At the HSE06 ΔSCF on r2SCAN+rVV10 geometries level, a surface Zn atom (bonded to H and 3 O; 0.1 Å above the adsorbate-free surface's top heavy atom) beside reacted Si2H6 (split into H4Si2 (on O and Zn) and 2 × H (on Zn)) on pristine wurtzite ZnO(101̄0) (adsorbed at an areal density of 0.75/nm²) (remark: its lab check passed, but had no case like this; its calibration, in a metal, may not carry over; other products may be lower) shows a binding energy Eb of the zinc 2p3/2 level with respect to the vacuum level of the surface without adsorbates (calibrated to one measured line) of 1027.02 eV.